First-principles data

gaseous Ir(NH2)3 (name: triamidoiridium) was studied in binary-encounter-Bethe (BEB) theory on G0W0 levels//ωB97X-D3(BJ) (remark: not checked against measurements), where its total electron impact ionisation cross-section at 8 eV equals 0.116 Å², its total electron impact ionisation cross-section at 10 eV equals 1.27 Å², its total electron impact ionisation cross-section at 12 eV equals 2.80 Å², its total electron impact ionisation cross-section at 15 eV equals 4.99 Å², its total electron impact ionisation cross-section at 20 eV equals 8.56 Å² and its total electron impact ionisation cross-section at 30 eV equals 13.2 Å².
Within binary-encounter-Bethe (BEB) theory on G0W0 levels//ωB97X-D3(BJ), gaseous CoCp(C2H4) (name: (cyclopentadienyl)(ethylene)cobalt) (remark: not checked against measurements) is found to have a total electron impact ionisation cross-section at 8 eV of 0.0727 Å², a total electron impact ionisation cross-section at 10 eV of 0.813 Å², a total electron impact ionisation cross-section at 12 eV of 1.82 Å², a total electron impact ionisation cross-section at 15 eV of 3.99 Å², a total electron impact ionisation cross-section at 20 eV of 8.27 Å² and a total electron impact ionisation cross-section at 30 eV of 14.8 Å².
gaseous MoCpCl2 (name: dichloro(cyclopentadienyl)molybdenum) was studied in binary-encounter-Bethe (BEB) theory on G0W0 levels//ωB97X-D3(BJ) (remark: not checked against measurements), where its total electron impact ionisation cross-section at 8 eV equals 0.0249 Å², its total electron impact ionisation cross-section at 10 eV equals 0.400 Å², its total electron impact ionisation cross-section at 12 eV equals 1.71 Å², its total electron impact ionisation cross-section at 15 eV equals 5.00 Å², its total electron impact ionisation cross-section at 20 eV equals 10.5 Å² and its total electron impact ionisation cross-section at 30 eV equals 17.8 Å².
gaseous GaMe(NMe2)2 (name: bis(dimethylamido)(methyl)gallium) was studied in binary-encounter-Bethe (BEB) theory on G0W0 levels//ωB97X-D3(BJ) (remark: not checked against measurements), where its total electron impact ionisation cross-section at 8 eV equals 0.0306 Å², its total electron impact ionisation cross-section at 10 eV equals 0.648 Å², its total electron impact ionisation cross-section at 12 eV equals 1.55 Å², its total electron impact ionisation cross-section at 15 eV equals 3.70 Å², its total electron impact ionisation cross-section at 20 eV equals 8.94 Å² and its total electron impact ionisation cross-section at 30 eV equals 16.4 Å².
gaseous Hf(NHMe)(NMe2)3 (name: tris(dimethylamido)(methylamido)hafnium) was studied in binary-encounter-Bethe (BEB) theory on G0W0 levels//ωB97X-D3(BJ) (remark: not checked against measurements), where its total electron impact ionisation cross-section at 8 eV equals 0.0496 Å², its total electron impact ionisation cross-section at 10 eV equals 1.37 Å², its total electron impact ionisation cross-section at 12 eV equals 3.13 Å², its total electron impact ionisation cross-section at 15 eV equals 6.85 Å², its total electron impact ionisation cross-section at 20 eV equals 15.2 Å² and its total electron impact ionisation cross-section at 30 eV equals 26.8 Å².
gaseous HfI (name: hafnium monoiodide) was studied in binary-encounter-Bethe (BEB) theory on G0W0 levels//ωB97X-D3(BJ) (remark: not checked against measurements), where its total electron impact ionisation cross-section at 8 eV equals 0.591 Å², its total electron impact ionisation cross-section at 10 eV equals 1.82 Å², its total electron impact ionisation cross-section at 12 eV equals 3.63 Å², its total electron impact ionisation cross-section at 15 eV equals 6.21 Å², its total electron impact ionisation cross-section at 20 eV equals 9.03 Å² and its total electron impact ionisation cross-section at 30 eV equals 11.7 Å².
Within binary-encounter-Bethe (BEB) theory on G0W0 levels//ωB97X-D3(BJ), gaseous Mo(EtCp)(CO) (name: carbonyl(ethylcyclopentadienyl)molybdenum) (remark: not checked against measurements) is found to have a total electron impact ionisation cross-section at 8 eV of 0.863 Å², a total electron impact ionisation cross-section at 10 eV of 2.34 Å², a total electron impact ionisation cross-section at 12 eV of 4.03 Å², a total electron impact ionisation cross-section at 15 eV of 7.32 Å², a total electron impact ionisation cross-section at 20 eV of 13.4 Å² and a total electron impact ionisation cross-section at 30 eV of 21.6 Å².
gaseous Ru(EtCp)Me (name: (ethylcyclopentadienyl)(methyl)ruthenium) was studied in binary-encounter-Bethe (BEB) theory on G0W0 levels//ωB97X-D3(BJ) (remark: not checked against measurements), where its total electron impact ionisation cross-section at 8 eV equals 0.350 Å², its total electron impact ionisation cross-section at 10 eV equals 1.68 Å², its total electron impact ionisation cross-section at 12 eV equals 3.43 Å², its total electron impact ionisation cross-section at 15 eV equals 6.98 Å², its total electron impact ionisation cross-section at 20 eV equals 13.3 Å² and its total electron impact ionisation cross-section at 30 eV equals 21.9 Å².
gaseous Ni(OMe) (name: methoxonickel) was studied in binary-encounter-Bethe (BEB) theory on G0W0 levels//ωB97X-D3(BJ) (remark: not checked against measurements), where its total electron impact ionisation cross-section at 8 eV equals 0.00675 Å², its total electron impact ionisation cross-section at 10 eV equals 0.279 Å², its total electron impact ionisation cross-section at 12 eV equals 0.884 Å², its total electron impact ionisation cross-section at 15 eV equals 1.86 Å², its total electron impact ionisation cross-section at 20 eV equals 3.69 Å² and its total electron impact ionisation cross-section at 30 eV equals 6.26 Å².
gaseous SiI(NMe2)2 (name: bis(dimethylamido)iodosilicon) was studied in binary-encounter-Bethe (BEB) theory on G0W0 levels//ωB97X-D3(BJ) (remark: not checked against measurements), where its total electron impact ionisation cross-section at 8 eV equals 0.104 Å², its total electron impact ionisation cross-section at 10 eV equals 0.911 Å², its total electron impact ionisation cross-section at 12 eV equals 2.65 Å², its total electron impact ionisation cross-section at 15 eV equals 5.73 Å², its total electron impact ionisation cross-section at 20 eV equals 11.6 Å² and its total electron impact ionisation cross-section at 30 eV equals 19.6 Å².
Within binary-encounter-Bethe (BEB) theory on G0W0 levels//ωB97X-D3(BJ), gaseous Ni(CO)2(SMe2) (name: dicarbonyl(dimethyl sulfide)nickel) (remark: not checked against measurements) is found to have a total electron impact ionisation cross-section at 8 eV of 0.155 Å², a total electron impact ionisation cross-section at 10 eV of 0.836 Å², a total electron impact ionisation cross-section at 12 eV of 1.63 Å², a total electron impact ionisation cross-section at 15 eV of 2.97 Å², a total electron impact ionisation cross-section at 20 eV of 6.83 Å² and a total electron impact ionisation cross-section at 30 eV of 12.9 Å².
gaseous Ni(CO)2(thf) (name: dicarbonyl(tetrahydrofuran)nickel) was studied in binary-encounter-Bethe (BEB) theory on G0W0 levels//ωB97X-D3(BJ) (remark: not checked against measurements), where its total electron impact ionisation cross-section at 8 eV equals 0.249 Å², its total electron impact ionisation cross-section at 10 eV equals 0.937 Å², its total electron impact ionisation cross-section at 12 eV equals 1.64 Å², its total electron impact ionisation cross-section at 15 eV equals 3.13 Å², its total electron impact ionisation cross-section at 20 eV equals 7.43 Å² and its total electron impact ionisation cross-section at 30 eV equals 14.5 Å².
Within binary-encounter-Bethe (BEB) theory on G0W0 levels//ωB97X-D3(BJ), gaseous Ir(chd) (name: (1,3-cyclohexadiene)iridium) (remark: not checked against measurements) is found to have a total electron impact ionisation cross-section at 8 eV of 0.567 Å², a total electron impact ionisation cross-section at 10 eV of 2.00 Å², a total electron impact ionisation cross-section at 12 eV of 3.76 Å², a total electron impact ionisation cross-section at 15 eV of 6.87 Å², a total electron impact ionisation cross-section at 20 eV of 12.0 Å² and a total electron impact ionisation cross-section at 30 eV of 18.8 Å².
Within binary-encounter-Bethe (BEB) theory on G0W0 levels//ωB97X-D3(BJ), gaseous Ag(NH3) (name: amminesilver) (remark: not checked against measurements) is found to have a total electron impact ionisation cross-section at 8 eV of 0.882 Å², a total electron impact ionisation cross-section at 10 eV of 1.52 Å², a total electron impact ionisation cross-section at 12 eV of 2.29 Å², a total electron impact ionisation cross-section at 15 eV of 3.71 Å², a total electron impact ionisation cross-section at 20 eV of 5.68 Å² and a total electron impact ionisation cross-section at 30 eV of 8.20 Å².
Within binary-encounter-Bethe (BEB) theory on G0W0 levels//ωB97X-D3(BJ), gaseous FeCl(CO)2 (name: dicarbonylchloroiron) (remark: not checked against measurements; a ground state's spin is unsure) is found to have a total electron impact ionisation cross-section at 8 eV of 0.00426 Å², a total electron impact ionisation cross-section at 10 eV of 0.183 Å², a total electron impact ionisation cross-section at 12 eV of 0.814 Å², a total electron impact ionisation cross-section at 15 eV of 2.12 Å², a total electron impact ionisation cross-section at 20 eV of 4.40 Å² and a total electron impact ionisation cross-section at 30 eV of 8.29 Å².
gaseous TaCl3(OiPr) (name: trichloro(isopropoxo)tantalum) was studied in binary-encounter-Bethe (BEB) theory on G0W0 levels//ωB97X-D3(BJ) (remark: not checked against measurements), where its total electron impact ionisation cross-section at 8 eV equals 0.117 Å², its total electron impact ionisation cross-section at 10 eV equals 0.372 Å², its total electron impact ionisation cross-section at 12 eV equals 0.756 Å², its total electron impact ionisation cross-section at 15 eV equals 3.57 Å², its total electron impact ionisation cross-section at 20 eV equals 9.44 Å² and its total electron impact ionisation cross-section at 30 eV equals 17.5 Å².
gaseous Ir(EtCp)(CO) (name: carbonyl(ethylcyclopentadienyl)iridium) was studied in binary-encounter-Bethe (BEB) theory on G0W0 levels//ωB97X-D3(BJ) (remark: not checked against measurements; a ground state's spin is unsure), where its total electron impact ionisation cross-section at 8 eV equals 0.238 Å², its total electron impact ionisation cross-section at 10 eV equals 1.33 Å², its total electron impact ionisation cross-section at 12 eV equals 2.96 Å², its total electron impact ionisation cross-section at 15 eV equals 5.88 Å², its total electron impact ionisation cross-section at 20 eV equals 11.8 Å² and its total electron impact ionisation cross-section at 30 eV equals 20.2 Å².
Within binary-encounter-Bethe (BEB) theory on G0W0 levels//ωB97X-D3(BJ), gaseous OsMe3 (name: trimethylosmium) (remark: not checked against measurements) is found to have a total electron impact ionisation cross-section at 8 eV of 0.263 Å², a total electron impact ionisation cross-section at 10 eV of 1.21 Å², a total electron impact ionisation cross-section at 12 eV of 2.41 Å², a total electron impact ionisation cross-section at 15 eV of 4.82 Å², a total electron impact ionisation cross-section at 20 eV of 9.11 Å² and a total electron impact ionisation cross-section at 30 eV of 14.5 Å².
Within binary-encounter-Bethe (BEB) theory on Hartree-Fock orbitals with an ωB97M-V threshold, gaseous WMe3 (name: trimethyltungsten) (remark: not checked against measurements) is found to have a total electron impact ionisation cross-section at 8 eV of 0.193 Å², a total electron impact ionisation cross-section at 10 eV of 0.729 Å², a total electron impact ionisation cross-section at 12 eV of 1.51 Å² and a total electron impact ionisation cross-section at 15 eV of 3.22 Å².
gaseous Hf(EtCp)(NMe2)3 (name: tris(dimethylamido)(ethylcyclopentadienyl)hafnium) was studied in binary-encounter-Bethe (BEB) theory on G0W0 levels//ωB97X-D3(BJ) (remark: not checked against measurements), where its total electron impact ionisation cross-section at 8 eV equals 0.178 Å², its total electron impact ionisation cross-section at 10 eV equals 1.86 Å², its total electron impact ionisation cross-section at 12 eV equals 4.07 Å², its total electron impact ionisation cross-section at 15 eV equals 9.27 Å², its total electron impact ionisation cross-section at 20 eV equals 20.3 Å² and its total electron impact ionisation cross-section at 30 eV equals 35.9 Å².
Within binary-encounter-Bethe (BEB) theory on G0W0 levels//ωB97X-D3(BJ), gaseous Si(OEt)3 (name: triethoxosilicon) (remark: not checked against measurements) is found to have a total electron impact ionisation cross-section at 8 eV of 0.0233 Å², a total electron impact ionisation cross-section at 10 eV of 0.253 Å², a total electron impact ionisation cross-section at 12 eV of 0.767 Å², a total electron impact ionisation cross-section at 15 eV of 2.97 Å², a total electron impact ionisation cross-section at 20 eV of 8.40 Å² and a total electron impact ionisation cross-section at 30 eV of 16.8 Å².
gaseous GeCl (name: chlorogermylidyne radical) was studied in binary-encounter-Bethe (BEB) theory on G0W0 levels//ωB97X-D3(BJ) (remark: not checked against measurements), where its total electron impact ionisation cross-section at 8 eV equals 0.110 Å², its total electron impact ionisation cross-section at 10 eV equals 0.541 Å², its total electron impact ionisation cross-section at 12 eV equals 0.947 Å², its total electron impact ionisation cross-section at 15 eV equals 2.30 Å², its total electron impact ionisation cross-section at 20 eV equals 4.22 Å² and its total electron impact ionisation cross-section at 30 eV equals 6.44 Å².
Within binary-encounter-Bethe (BEB) theory on Hartree-Fock orbitals with an ωB97M-V threshold, gaseous La(NH2)(NEtMe)2 (name: amidobis(ethylmethylamido)lanthanum) (remark: not checked against measurements) is found to have a total electron impact ionisation cross-section at 8 eV of 0.211 Å², a total electron impact ionisation cross-section at 10 eV of 1.07 Å², a total electron impact ionisation cross-section at 12 eV of 2.36 Å², a total electron impact ionisation cross-section at 15 eV of 5.09 Å², a total electron impact ionisation cross-section at 20 eV of 11.1 Å² and a total electron impact ionisation cross-section at 30 eV of 20.0 Å².
gaseous Hf(OEt) (name: ethoxohafnium) was studied in binary-encounter-Bethe (BEB) theory on G0W0 levels//ωB97X-D3(BJ) (remark: not checked against measurements), where its total electron impact ionisation cross-section at 8 eV equals 1.27 Å², its total electron impact ionisation cross-section at 10 eV equals 2.75 Å², its total electron impact ionisation cross-section at 12 eV equals 4.03 Å², its total electron impact ionisation cross-section at 15 eV equals 5.86 Å², its total electron impact ionisation cross-section at 20 eV equals 8.70 Å² and its total electron impact ionisation cross-section at 30 eV equals 12.1 Å².